Formula; Case; Theory; Remark; ¹⁷O quadrupole coupling C_Q (eQV_zz/h) [MHz]; η (EFG)
amorphous InGaZnO4 (cooled at 270 K/ps); "O atom (bonded to 2 In and 1 Ga; 3.77 Å from the defect) at interstitial H (charge +1; as a hydroxyl; nearest metals Ga at 2.4 Å, In at 2.6 Å, In at 2.8 Å, Zn at 2.9 Å and Ga at 3.1 Å)"; DFT-r2SCAN; "such values missed their lab check; a learned potential made the glass"; 4.40; 0.44